Calculated properties

We ran SG4 on the neutral B_{i} defect in tetragonal MoPd6Zn [P4/mmm] (supercell of 32 atoms) and found that its mean density of states in a window of roughly ±0.4 eV centred on EF is 0.597 states/eV per atom.
When tetragonal Zr4PdAg [P4/mmm] is calculated with MS-B86bl, the mean density of states in a window of roughly ±0.4 eV centred on EF is 0.630 states/eV per atom.
We ran r2SCAN+rVV10 on the Hf_{Al} defect in D03-ordered Fe3Al (substitution level 1/8) and found that its mean density of states in a window of roughly ±0.4 eV centred on EF is 0.712 states/eV per atom, its spin polarization ratio near the Fermi energy is -49.31 %, its total magnetic moment per cell is 58.83 μ_B and its highest spin moment of any atom is 2.725 μ_B.
We ran r2SCAN+D3(BJ) on orthorhombic VMo2NbO8 [Cmmm] (remark: not the ground state) and found that its mean density of states in a window of roughly ±0.4 eV centred on EF is 0.316 states/eV per atom, its spin polarization ratio near the Fermi energy is 14.26 % and its highest spin moment of any atom is 1.410 μ_B.
When CaNi4O8 [R-3m] is calculated with DFT-LDA, the mean density of states in a window of roughly ±0.4 eV centred on EF is 0.596 states/eV per atom, the spin polarization ratio near the Fermi energy is 29.49 % and the highest spin moment of any atom is 1.123 μ_B.
When the Bi_{Si} defect (9-fold site) in hexagonal LaPd6Si4 [P-6m2] (substitution level 1/12) is calculated with DFT (PBEsol), the mean density of states in a window of roughly ±0.4 eV centred on EF is 0.457 states/eV per atom.
We ran hybrid DFT (HSE06) on the neutral Ir_{Ga} defect (11-fold site) in rhombohedral Ir2CoGa4 [R-3m] (supercell of 28 atoms) and found that its mean density of states in a window of roughly ±0.4 eV centred on EF is 0.342 states/eV per atom.
We ran r2SCAN+rVV10 on Mn3CoAl4 [P4/mmm] and found that its mean density of states in a window of roughly ±0.4 eV centred on EF is 0.462 states/eV per atom, its spin polarization ratio near the Fermi energy is -33.04 % and its highest spin moment of any atom is 2.871 μ_B.
We ran DFT (PBEsol) on the Ag_{In} defect in tetragonal Yb2InGe2 [P4/mbm] (substitution level 1/6) (remark: doubtful: two programs disagree under PBEsol) and found that its mean density of states in a window of roughly ±0.4 eV centred on EF is 4.596 states/eV per atom.
When orthorhombic Y2RuNiGa4 [Amm2] is calculated with hybrid DFT (HSE06), the mean density of states in a window of roughly ±0.4 eV centred on EF is 0.489 states/eV per atom.
We ran DFT (PBEsol) on monoclinic V3S4 [C2/m] and found that its mean density of states in a window of roughly ±0.4 eV centred on EF is 0.598 states/eV per atom, its spin polarization ratio near the Fermi energy is 10.54 % and its highest spin moment of any atom is 1.469 μ_B.
When the W_{Ta} defect (8-fold site) in hexagonal Ta4Al3 [P6/mmm] (substitution level 1/16) is calculated with optB86b-vdW, the mean density of states in a window of roughly ±0.4 eV centred on EF is 0.758 states/eV per atom.
We ran optB86b-vdW on the Au_{Pd} defect in monoclinic PdCu4 [C2/m] (substitution level 1/6) and found that its mean density of states in a window of roughly ±0.4 eV centred on EF is 0.315 states/eV per atom.
When the Se_{O} defect in tetragonal spinel CuRh2O4 (substitution level 1/16) is calculated with DFT (PBEsol), the mean density of states in a window of roughly ±0.4 eV centred on EF is 0.827 states/eV per atom, the total magnetic moment per cell is 0.000 μ_B and the highest spin moment of any atom is 0.000 μ_B.
When tetragonal ZrPd5As [P4/mmm] is calculated with hybrid DFT (HSE06), the mean density of states in a window of roughly ±0.4 eV centred on EF is 0.284 states/eV per atom.
We ran rev-vdW-DF2 on Hf3ZrS5Te3 [P3m1] and found that its mean density of states in a window of roughly ±0.4 eV centred on EF is 0.230 states/eV per atom.
We ran SCAN+rVV10 on Sb substituting for Si in HfWSi [Pnma] (1 in 8) and found that its mean density of states in a window of roughly ±0.4 eV centred on EF is 0.415 states/eV per atom.
We ran N12 on the neutral v_{Hf} defect (site 4 of 4) in monoclinic Hf3TiC2N2 [C2/m] (supercell of 48 atoms) and found that its mean density of states in a window of roughly ±0.4 eV centred on EF is 0.270 states/eV per atom.
When orthorhombic PtGe2 [Pnnm] is calculated with DFT (PBEsol), the mean density of states in a window of roughly ±0.4 eV centred on EF is 0.372 states/eV per atom.
We ran v2-sregTM on C40 VSi2 [P6_422] and found that its mean density of states in a window of roughly ±0.4 eV centred on EF is 0.457 states/eV per atom.
When the neutral Ni_{Pd} defect (next to 4 Fe, 3 Ni, 3 Pd and 2 Pt) in monoclinic Fe3PtPd3Ni5 [Pm] (supercell of 24 atoms) is calculated with hybrid DFT (HSE06), the mean density of states in a window of roughly ±0.4 eV centred on EF is 0.265 states/eV per atom, the spin polarization ratio near the Fermi energy is -32.20 %, the total magnetic moment per cell is 33.09 μ_B and the highest spin moment of any atom is 3.636 μ_B.
When monoclinic Sc5SiTe5 [C2/m] is calculated with BEEF-vdW, the mean density of states in a window of roughly ±0.4 eV centred on EF is 0.328 states/eV per atom.
When MgHfCu4 [F-43m] is calculated with DFT (PBEsol), the mean density of states in a window of roughly ±0.4 eV centred on EF is 0.412 states/eV per atom.
When tetragonal Ir2RhPt [P4/mmm] is calculated with DFT (PBEsol), the mean density of states in a window of roughly ±0.4 eV centred on EF is 1.284 states/eV per atom.